Calculated properties

crystal & symmetry & method & result \\
\hline
LaAuAs2 & Fmm2 & r²SCAN & net magnetic moment 0.00 μB/atom \\
Ag5Se3 & P-1, No. 2 & r²SCAN & formation energy -0.08 eV/atom \\